Computed values

triclinic MnNaO2 (space group P-1), +1% uniaxial strain along [001], other dimensions held; vdW-DF; magnetic moment: 0.00 Bohr magnetons per atom
orthorhombic Fe13Lu4C4 (space group Cmmm); DFT (PBE); magnetic moment: 1.07 Bohr magnetons per atom
tetragonal NbMnCa2O6 (space group P4/mmm); r2SCAN meta-GGA; magnetic moment: 0.38 Bohr magnetons per atom
rhombohedral MnTaB4 (space group R3m), +2% biaxial strain in the (0001) plane; r2SCAN meta-GGA; magnetic moment: 0.34 Bohr magnetons per atom
Co3InN (space group Pm-3m); rSCAN; magnetic moment: 0.64 Bohr magnetons per atom
tetragonal PtFe4 (space group I4/mmm); DFT (PBE); magnetic moment: 2.24 Bohr magnetons per atom
HfTa3Cr2C6 (space group C2), spins alternating (001) planes; r2SCAN meta-GGA; magnetic moment: 0.00 Bohr magnetons per atom
tetragonal Fe2SeTe (space group P4mm); r2SCAN meta-GGA; magnetic moment: 1.22 Bohr magnetons per atom
orthorhombic MoNbO5 (space group Amm2); vdW-DF-C09; magnetic moment: 0.05 Bohr magnetons per atom
orthorhombic Ni3Pt2Fe3 (space group Pmmm), +1% biaxial strain in the (010) plane; r2SCAN meta-GGA; magnetic moment: 1.54 Bohr magnetons per atom
MoVSTe3 (space group P3m1); DFT-LDA; magnetic moment: 0.11 Bohr magnetons per atom
Ba2SiVS6 (space group P-3m1), on the lattice of Ba2TiVS6; DFT (PBEsol); magnetic moment: 0.10 Bohr magnetons per atom
ReVS4 (space group P-3m1); r2SCAN+rVV10; magnetic moment: 0.21 Bohr magnetons per atom
cubic FeKF3 (space group Pm-3m); DFT (PBE); magnetic moment: 0.80 Bohr magnetons per atom
MnSnO3 (space group R3c), -1.5% biaxial strain in the (0001) plane; DFT (PBEsol); magnetic moment: 0.00 Bohr magnetons per atom
orthorhombic FeTiH2 (space group Pmma); DFT (PBE); magnetic moment: 0.28 Bohr magnetons per atom
rhombohedral FeBiO3, at 10 GPa; HSE06 hybrid DFT; magnetic moment: 0.00 Bohr magnetons per atom; vs observed: FeBiO3 (perovskite): saturation moment per atom 0.01 μB (in a saturating field, 5 K, weak ferromagnetism of canted antiferromagnet, epitaxial film, SQUID magnetometry)
triclinic V2TiLa4O12 (space group P1); r2SCAN meta-GGA; magnetic moment: 0.00 Bohr magnetons per atom
cubic Co21B6Ge2 (space group Fm-3m); DFT (PBE); magnetic moment: 0.68 Bohr magnetons per atom; vs observed: saturation moment per atom 0.406 μB (tau (Cr23C6 type), per Co atom, extrapolated to 0 K and infinite field)
Cs3NiCl5 (space group I4/mcm); DFT (PBEsol); magnetic moment: 0.22 Bohr magnetons per atom
monoclinic MnTlCsO2 (space group C2/m); PBE+U; magnetic moment: 0.00 Bohr magnetons per atom
orthorhombic Sm2S3 (space group Pnma); DFT-LDA; magnetic moment: 2.00 Bohr magnetons per atom
orthorhombic NbVO4 (space group Cmmm); DFT (PBEsol); magnetic moment: 0.31 Bohr magnetons per atom
monoclinic PtVS4 (space group P2/m); r2SCAN meta-GGA; magnetic moment: 0.19 Bohr magnetons per atom